DFT results

[r2SCAN+rVV10] α-cristobalite SiO2(101) with 4.9 single silanols per nm², band of the Si-O stretch of O bonded to Hf and Si (mixed with the Hf-O stretch of O bonded to Hf and Si; one mode per cell) at the reacting site before the step O-HfI3* + H → O-HfI2* + HI (earlier: HfI4 binds at O-H and loses I as HI), 1.6 nm² cell (remark: not checked against measurements): surface-normal component of the infrared intensity per cell = 420 km/mol